First-principles data

At the DFT (LDA) level, In2SSe2 (P-3m1) shows a Voigt–Reuss–Hill shear modulus of 14.89 GPa, a Young's modulus E in the Hill approximation of 39.36 GPa, a C11 of 98.89 GPa, a C12 of 37.94 GPa, a C13 of 18.19 GPa and a C33 of 35.34 GPa. According to DFT (LDA), Na2TaNbO6 (P4/mmm) has a mean atomic volume of 12.0 Å3/atom.